compound; space group; case; functional; remark; result
amorphous indium gallium oxide with an atomic In:Ga ratio of 1:1; -; "Ga atom (neighbours O at 1.83, 1.85 and 1.89 Å; H at 1.65 Å; nearest metal Ga at 3.19 Å; 1.64 Å from the defect) at an O vacancy holding one H (charge +1; as H on metal; the missing O was bonded to 1 In and 2 Ga; nearest metals Ga at 1.6 Å, In at 2.2 Å, Ga at 2.8 Å, In at 3.4 Å and Ga at 3.6 Å)"; r2SCAN ΔSCF; "not checked against measurements; a learned potential made the glass; includes a lasting rearrangement of the glass; without the cell's charged background, about 0.2 eV higher per unit of positive charge"; core-level Ga 2p binding-energy shift (relative to its element's mean in the defect-free film) 0.54 eV
amorphous-phase Ga₂O₃; -; "Ga atom (with a share of the trapped electrons; neighbours O at 1.88, 1.89 and 1.95 Å; nearest metal Ga at 2.41 Å; 2.83 Å from the defect) at interstitial H (charge -1; as a hydroxyl; nearest metals Ga at 2.4 Å, Ga at 2.6 Å, Ga at 2.8 Å, Ga at 2.8 Å and Ga at 2.9 Å)"; LAK ΔSCF on r2SCAN geometries; "not checked against measurements; a learned potential made the glass; metals trap two of the electrons; without the cell's charged background, about 0.2 eV higher per unit of positive charge"; core-level Ga 2p binding-energy shift (relative to its element's mean in the defect-free film) -0.32 eV
amorphous gallium zinc oxide with an atomic Ga:Zn ratio of 5:1; -; "Ga atom (with a share of the trapped electrons; neighbours O at 1.84, 1.91 and 1.97 Å; nearest metal Ga at 2.48 Å; 2.69 Å from the defect) at interstitial H (charge -1; as a hydroxyl; nearest metals Ga at 2.4 Å, Ga at 2.5 Å, Ga at 2.5 Å, Ga at 2.7 Å and Ga at 2.9 Å)"; HSE06 ΔSCF on r2SCAN geometries; "not checked against measurements; a learned potential made the glass; metals trap two of the electrons; includes a lasting rearrangement of the glass; without the cell's charged background, about 0.2 eV higher per unit of positive charge"; core-level Ga 2p binding-energy shift (relative to its element's mean in the defect-free film) -0.26 eV
amorphous In-Ga-Zn oxide (In:Ga:Zn = 2:1:3); -; "nearest metal to an H on metal at an O vacancy holding one H (charge -1; with two electrons trapped on metals)"; r2SCAN ΔSCF; "not checked against measurements; a learned potential made the glass; without the cell's charged background, about 0.2 eV higher per unit of positive charge; most sites may ionize in a larger cell; some sites aren't minima in HSE06; some sites include a lasting rearrangement of the glass; most sites are probably less stable than at charge +1"; "core-level Ga 2p binding-energy shift (relative to its element's mean in the defect-free film, mean over 4 sites where that is Ga) -0.04 eV; core-level Ga 2p binding-energy shift (relative to its element's mean in the defect-free film, lowest of 4 sites where that is Ga) -0.22 eV; core-level Ga 2p binding-energy shift (relative to its element's mean in the defect-free film, highest of 4 sites where that is Ga) 0.14 eV; core-level In 3d binding-energy shift (relative to its element's mean in the defect-free film, mean over 8 sites where that is In) -0.15 eV; core-level In 3d binding-energy shift (relative to its element's mean in the defect-free film, lowest of 8 sites where that is In) -0.91 eV; core-level In 3d binding-energy shift (relative to its element's mean in the defect-free film, highest of 8 sites where that is In) 0.40 eV"
amorphous indium gallium oxide with an atomic In:Ga ratio of 1:5; -; "metal with a share of the trapped electrons at an O vacancy holding one H (charge -1; with two electrons trapped on metals)"; r2SCAN ΔSCF; "not checked against measurements; a learned potential made the glass; without the cell's charged background, about 0.2 eV higher per unit of positive charge; some sites may ionize in a larger cell; some sites aren't minima in HSE06; some sites include a lasting rearrangement of the glass; most sites are probably less stable than at charge +1"; "core-level Ga 2p binding-energy shift (relative to its element's mean in the defect-free film, mean over 42 sites where that is Ga) -0.61 eV; core-level Ga 2p binding-energy shift (relative to its element's mean in the defect-free film, lowest of 42 sites where that is Ga) -1.51 eV; core-level Ga 2p binding-energy shift (relative to its element's mean in the defect-free film, highest of 42 sites where that is Ga) -0.16 eV; core-level Ga 2p binding-energy shift (relative to its element's mean in the defect-free film, mean over the 25 sites where it's bonded to 3 O) -0.62 eV; core-level Ga 2p binding-energy shift (relative to its element's mean in the defect-free film, mean over the 9 sites where it's bonded to 3 O and 1 H) -0.64 eV; core-level Ga 2p binding-energy shift (relative to its element's mean in the defect-free film, mean over the 6 sites where it's bonded to 4 O) -0.55 eV"
amorphous In-Ga-Zn-O (In:Ga:Zn = 1:4:1); -; "Ga atom (with a share of the trapped electrons; neighbours O at 1.90, 1.95 and 1.97 Å; nearest metal Ga at 2.46 Å; 1.67 Å from the defect) at an O vacancy (charge 0; the missing O was bonded to 3 Ga; nearest metals Ga at 1.4 Å, Ga at 1.7 Å, Ga at 2.0 Å, Ga at 3.3 Å and Ga at 3.7 Å)"; LAK ΔSCF on r2SCAN geometries; "not checked against measurements; a learned potential made the glass; includes a lasting rearrangement of the glass"; core-level Ga 2p binding-energy shift (relative to its element's mean in the defect-free film) 0.16 eV
Al₀.₂₅Ga₀.₇₅N coherently grown on (0001)-oriented GaN; -; "Ga atom (bonded to 3 N at 1.93 to 1.94 Å; 2.0 Å from the defect's centre; 4.2 Å into the GaN from the interface at the N face (000-1) of GaN) at an N vacancy (charge +1; 3.6 Å into the GaN from the interface at the N face (000-1) of GaN) in a stack"; PBEsol ΔSCF on HSE06 geometries; "atoms' shifts narrowly missed their lab check; one small model of the interface; the alloy is an ordered stand-in"; "core-level Ga 2p binding-energy shift (relative to the mean line inside the GaN without the defect) 0.49 eV; initial-state part of the Ga 2p shift (relative to the mean line inside the GaN without the defect) 0.88 eV; final-state (screening) part of the Ga 2p shift (relative to the mean line inside the GaN without the defect) -0.39 eV"
gallium monophosphide; -; substitutional niobium impurity at the gallium site (NbGa), charge +2, atom: Ga with 4 P at 2.35 to 2.43 Å, 3.9 Å from the defect; r2SCAN ΔSCF; "such values missed their lab check, which had only other elements; one k-point can split like atoms by about 0.3 eV"; "core-level Ga 2p binding-energy shift (relative to the perfect crystal) 0.61 eV; initial-state part of the Ga 2p shift (relative to the perfect crystal) 0.65 eV; final-state (screening) part of the Ga 2p shift (relative to the perfect crystal) -0.04 eV"
gallium monoarsenide; -; copper–gallium defect pair (CuGa–GaAs), charge -2, atom: Ga with 3 Ga at 2.40 Å and 1 Cu at 2.66 Å, part of the defect; PBEsol ΔSCF on r2SCAN geometries; "such values missed their lab check, which had only other elements; one k-point can split like atoms by about 0.3 eV; less sure, as charge may have moved towards the hole"; core-level Ga 2p binding-energy shift (relative to the perfect crystal) -1.32 eV
amorphous gallium zinc oxide with an atomic Ga:Zn ratio of 2:1; -; "Ga atom (with a share of the trapped electrons; neighbours O at 1.89, 1.91 and 1.94 Å; nearest metal Ga at 2.72 Å; 1.71 Å from the defect) at an O vacancy (charge 0; the missing O was bonded to 2 Ga and 1 Zn; nearest metals Ga at 1.5 Å, Ga at 1.7 Å, Zn at 2.6 Å, Zn at 3.2 Å and Ga at 3.6 Å)"; r2SCAN ΔSCF; "not checked against measurements; a learned potential made the glass"; core-level Ga 2p binding-energy shift (relative to its element's mean in the defect-free film) -0.04 eV
SiO₂ on InGaZnO₄ (both amorphous); -; "Ga atom (bonded to 4 O at 1.80 to 1.92 Å; 4.8 Å from the defect's centre; 3.7 Å into the amorphous InGaZnO4 from the interface) at an O vacancy with added N (charge +5; 0.5 Å into the amorphous InGaZnO4 from the interface) in a stack"; r2SCAN ΔSCF on HSE06 geometries; "atoms' shifts narrowly missed their lab check; one small model of the interface; includes a wider rearrangement of the stack; an unsure alignment; atoms move off their sites; the passivant doesn't stay bonded at the defect"; core-level Ga 2p binding-energy shift (relative to the same atom without the defect) 0.59 eV
Al₂O₃/GaN(0001); -; "Ga atom (bonded to 4 N at 1.92 to 2.02 Å; 2.4 Å from the defect's centre; 3.5 Å into the GaN from the interface at the Ga face (0001) of GaN) at interstitial H (charge +1; 1.3 Å into the GaN from the interface at the Ga face (0001) of GaN) in a stack"; r2SCAN ΔSCF on HSE06 geometries; "atoms' shifts narrowly missed their lab check; one small model of the interface; the glass has partly ordered"; core-level Ga 2p binding-energy shift (relative to the mean line inside the GaN without the defect) 0.51 eV
amorphous In-Ga-Zn-O (In:Ga:Zn = 3:2:1); -; "Ga atom (with a share of the trapped electrons; neighbours O at 1.89, 1.90 and 1.90 Å; nearest metal Zn at 2.65 Å; 2.68 Å from the defect) at interstitial H (charge -1; as a hydroxyl; nearest metals In at 2.6 Å, In at 2.6 Å, Ga at 2.7 Å, In at 2.7 Å and Ga at 3.0 Å)"; HSE06 ΔSCF on r2SCAN geometries; "not checked against measurements; a learned potential made the glass; it may ionize in a larger cell; metals trap two of the electrons, and in HSE06 such forms are almost never as stable as charge +1; without the cell's charged background, about 0.2 eV higher per unit of positive charge"; core-level Ga 2p binding-energy shift (relative to its element's mean in the defect-free film) -1.56 eV
CuAu-I ordered InGaAs2; P-4m2; Sc on Ga's site, In and Ga in alternate (001) planes (the real alloy is mostly random), charge 0, atom: Ga with 4 As at 2.45 to 2.48 Å, 4.2 Å from the defect; PBEsol ΔSCF on r2SCAN geometries; "such values missed their lab check, which had only other elements; one k-point can split like atoms by about 0.3 eV"; core-level Ga 2p binding-energy shift (relative to the perfect crystal) -0.02 eV
pseudomorphic Al0.25Ga0.75As on GaAs(001); -; "Ga atom (bonded to 4 As at 2.44 to 2.49 Å; 2.5 Å from the defect's centre; 6.3 Å into the Al0.25Ga0.75As from the interface) at interstitial H (charge -1; 4.8 Å into the Al0.25Ga0.75As from the interface) in a stack"; PBEsol ΔSCF on HSE06 geometries; "atoms' shifts narrowly missed their lab check; one small model of the interface; the alloy is an ordered stand-in"; "core-level Ga 2p binding-energy shift (relative to the same atom without the defect) -0.31 eV; initial-state part of the Ga 2p shift (relative to the same atom without the defect) -0.34 eV; final-state (screening) part of the Ga 2p shift (relative to the same atom without the defect) 0.03 eV"
amorphous In-Ga-Zn-O (In:Ga:Zn = 1:1:4); -; "Ga atom (with a share of the trapped electrons; neighbours O at 1.86, 1.88 and 1.96 Å; nearest metal Zn at 2.46 Å; 1.83 Å from the defect) at an O vacancy holding one H (charge -1; as H on metal; the missing O was bonded to 1 Ga and 2 Zn; nearest metals Zn at 1.4 Å, Ga at 1.8 Å, Zn at 2.0 Å, Zn at 3.4 Å and In at 3.6 Å)"; LAK ΔSCF on r2SCAN geometries; "not checked against measurements; a learned potential made the glass; it may ionize in a larger cell; metals trap two of the electrons, and in HSE06 such forms are almost never as stable as charge +1; without the cell's charged background, about 0.2 eV higher per unit of positive charge"; core-level Ga 2p binding-energy shift (relative to its element's mean in the defect-free film) -1.32 eV
amorphous In-Ga oxide (In:Ga = 2:1); -; "Ga atom (neighbours O at 1.80, 1.84, 1.86 and 1.94 Å; nearest metal In at 3.11 Å; 3.66 Å from the defect) at an O vacancy (charge +2; the missing O was bonded to 4 In; nearest metals In at 1.8 Å, In at 2.3 Å, In at 2.5 Å, In at 2.8 Å and Ga at 3.5 Å)"; HSE06 ΔSCF on r2SCAN geometries; "not checked against measurements; a learned potential made the glass; includes a lasting rearrangement of the glass; without the cell's charged background, about 0.2 eV higher per unit of positive charge"; core-level Ga 2p binding-energy shift (relative to its element's mean in the defect-free film) 0.28 eV
amorphous In-Ga-Zn-O (In:Ga:Zn = 4:1:1); -; "nearest metal to an H on metal at an O vacancy holding one H (charge -1; with two electrons trapped on metals)"; LAK ΔSCF on r2SCAN geometries; "not checked against measurements; a learned potential made the glass; without the cell's charged background, about 0.2 eV higher per unit of positive charge; most sites may ionize in a larger cell; some sites aren't minima in HSE06; most sites are probably less stable than at charge +1"; "core-level Ga 2p binding-energy shift (relative to its element's mean in the defect-free film, mean over 4 sites where that is Ga) -0.12 eV; core-level Ga 2p binding-energy shift (relative to its element's mean in the defect-free film, lowest of 4 sites where that is Ga) -0.23 eV; core-level Ga 2p binding-energy shift (relative to its element's mean in the defect-free film, highest of 4 sites where that is Ga) -0.05 eV"
amorphous indium gallium oxide with an atomic In:Ga ratio of 1:2; -; "Ga atom (neighbours O at 1.83, 1.84 and 1.87 Å; H at 1.62 Å; nearest metal Ga at 3.00 Å; 1.44 Å from the defect) at an O vacancy holding one H (charge -1; as H on metal; the missing O was bonded to 1 In and 3 Ga; nearest metals Ga at 1.4 Å, Ga at 2.0 Å, Ga at 2.3 Å, In at 3.1 Å and Ga at 3.3 Å)"; HSE06 ΔSCF on r2SCAN geometries; "not checked against measurements; a learned potential made the glass; metals trap two of the electrons, and in HSE06 such forms are almost never as stable as charge +1; without the cell's charged background, about 0.2 eV higher per unit of positive charge"; core-level Ga 2p binding-energy shift (relative to its element's mean in the defect-free film) 0.07 eV
amorphous In-Ga-Zn-O (In:Ga:Zn = 1:2:1); -; "Ga atom (with a share of the trapped electrons; neighbours O at 1.93, 1.94, 1.97 and 2.06 Å; nearest metal In at 2.72 Å; 1.79 Å from the defect) at an O vacancy with one H 3.3 Å away (charge -1; as H on metal; the missing O was bonded to 2 Ga and 1 Zn; the metals nearest to the vacant site are In at 1.5 Å, Ga at 1.8 Å, Zn at 2.1 Å, In at 3.2 Å and Ga at 3.3 Å)"; LAK ΔSCF on r2SCAN geometries; "not checked against measurements; a learned potential made the glass; metals trap two of the electrons, and in HSE06 such forms are almost never as stable as charge +1; without the cell's charged background, about 0.2 eV higher per unit of positive charge"; core-level Ga 2p binding-energy shift (relative to its element's mean in the defect-free film) -0.64 eV
slab of GaN with Si₃N₄-covered polar faces; -; "Ga atom (bonded to 1 H at 1.80 Å and 4 N at 1.98 to 2.03 Å; bonded to the added H; 4.0 Å into the GaN from the interface at the N face (000-1) of GaN) at interstitial H (charge -1; 4.7 Å into the GaN from the interface at the N face (000-1) of GaN) in a stack"; r2SCAN ΔSCF on HSE06 geometries; "atoms' shifts narrowly missed their lab check; one small model of the interface"; core-level Ga 2p binding-energy shift (relative to the same atom without the defect) -0.73 eV
amorphous gallium zinc oxide with an atomic Ga:Zn ratio of 1:5; -; "Ga atom (with a share of the trapped electrons; neighbours O at 1.83, 1.88 and 1.97 Å; nearest metal Ga at 2.42 Å; 1.53 Å from the defect) at an O vacancy (charge 0; the missing O was bonded to 2 Ga and 1 Zn; nearest metals Ga at 1.3 Å, Ga at 1.5 Å, Zn at 2.6 Å, Zn at 3.1 Å and Zn at 3.1 Å)"; HSE06 ΔSCF on r2SCAN geometries; "not checked against measurements; a learned potential made the glass"; core-level Ga 2p binding-energy shift (relative to its element's mean in the defect-free film) -0.54 eV
amorphous In-Ga-Zn-O (In:Ga:Zn = 10:1:1); -; "Ga atom (neighbours O at 1.83, 1.85 and 1.87 Å; H at 1.64 Å; nearest metal Ga at 2.98 Å; 1.64 Å from the defect) at an O vacancy holding two H (charge +2; as one H on metal and a hydroxyl; the missing O was bonded to 2 Ga and 1 Zn; nearest metals Ga at 1.8 Å, Zn at 1.9 Å, Ga at 2.8 Å, Ga at 3.2 Å and In at 3.5 Å)"; r2SCAN ΔSCF; "not checked against measurements; a learned potential made the glass; without the cell's charged background, about 0.2 eV higher per unit of positive charge"; core-level Ga 2p binding-energy shift (relative to its element's mean in the defect-free film) 0.04 eV
4H-carborundum; P6₃mc; gallium–vacancy defect pair (GaSi–VC), 4H polytype, charge +1, on the C site with 4 Si at 1.89 Å and the Si site with 4 C at 1.89 to 1.90 Å, atom: Ga with 3 C at 1.97 Å, part of the defect; HSE06 ΔSCF on r2SCAN geometries; such values missed their lab check, which had only other elements; core-level Ga 2p binding-energy shift (relative to Ga on Si's site at charge -1) 1.45 eV